Calculated properties

With r²SCAN+rVV10, we obtain for CdGaSbS [Pca2₁] an enthalpy of formation of -0.47 eV per atom.
Calculations on Ni₅InAl₂ [I4/mmm] with r²SCAN yield an enthalpy of formation of -0.36 eV per atom.
With r²SCAN+rVV10, we obtain for Tl4SrCl6 [R-3c] an enthalpy of formation of -1.63 eV per atom.
With HSE06, we obtain for RaCu₂GeS₄ [P3₁21] an enthalpy of formation of -0.93 eV per atom.
With r²SCAN, we obtain for LaInO [P4/nmm] an enthalpy of formation of -2.28 eV per atom.
Calculations on Sr₂Ga [Pnma] with r²SCAN+rVV10 yield an enthalpy of formation of -0.34 eV per atom.
Calculations on LiNd₂Ni₁₁Ge₈ [Amm2] (NM calculation) with r²SCAN yield an enthalpy of formation of -0.44 eV per atom.
As measured, NiFe2O4 (trevorite, Fd-3m) has a formation enthalpy of -258.1 kcal/mol. Calculations on inverse spinel NiFe₂O₄ [Imma] with r²SCANh yield an enthalpy of formation of -1.77 eV per atom.
With r²SCAN+rVV10, we obtain for Ba₂Ga₇Sn [P-4m2] an enthalpy of formation of -0.50 eV per atom.
Calculations on Ag₃SbS₄ [I-42m] with r²SCAN yield an enthalpy of formation of -0.18 eV per atom.
With r²SCAN, we obtain for Eu3SnO [Pm-3m] an enthalpy of formation of -1.74 eV per atom.
With r²SCAN+rVV10, we obtain for Ga5Sb3Te3 [Pmm2] an enthalpy of formation of -0.28 eV per atom.
Calculations on CoPd₃Si₈ [Pm-3m] with PBEsol yield an enthalpy of formation of -0.37 eV per atom.
Calculations on CsDyCdSe3 [Cmcm] with HSE06 yield an enthalpy of formation of -1.55 eV per atom.
With r²SCAN, we obtain for Ca2Co2I [P63/mmc] an enthalpy of formation of -0.51 eV per atom.
Calculations on LiTm₇Ta₈C₁₆ [P-1] with r²SCAN yield an enthalpy of formation of -0.61 eV per atom.
Calculations on GdMnO4 [I41/amd] with r²SCAN+U yield an enthalpy of formation of -2.49 eV per atom.
With r²SCAN, we obtain for MgAg₃In₃ [R3m] an enthalpy of formation of -0.07 eV per atom.
Calculations on NbRuB [Cmcm] with r²SCAN yield an enthalpy of formation of -0.46 eV per atom.
With r²SCAN, we obtain for Cd₃(AsO₄)(BO₃) [Pna2₁] an enthalpy of formation of -1.66 eV per atom.
Calculations on IO₃ [P-1] with optB88-vdW yield an enthalpy of formation of -0.19 eV per atom.
With r²SCAN, we obtain for Bi7FeGa16S32 [I4] an enthalpy of formation of -0.69 eV per atom.
With r²SCAN, we obtain for Y₅Ga₂O₂ [Imma] an enthalpy of formation of -1.69 eV per atom.
With r²SCAN, we obtain for Sc₂WO₆ [P4₂/mnm] an enthalpy of formation of -3.20 eV per atom.
With r²SCAN, we obtain for NiAuIn₂ [Fm-3m] an enthalpy of formation of -0.02 eV per atom.
Calculations on MgTa₂O₆ [Pm-3] with r²SCAN+rVV10 yield an enthalpy of formation of -3.04 eV per atom.
With HSE06, we obtain for Sc2SeS2 [Immm] an enthalpy of formation of -2.06 eV per atom.
Calculations on NdTeSe₂ [Cmcm] with optB86b-vdW yield an enthalpy of formation of -1.26 eV per atom.
With r²SCAN, we obtain for Ti [Fm-3m] an enthalpy of formation of 0.09 eV per atom.
Calculations on HfGeS [P4/nmm] with r²SCAN yield an enthalpy of formation of -1.18 eV per atom.
Calculations on Sr4BiV6WO22 [P1] with r²SCAN yield an enthalpy of formation of -2.72 eV per atom.
Calculations on Li2In2GeSe6 [Cc] with r²SCAN+rVV10 yield an enthalpy of formation of -0.82 eV per atom.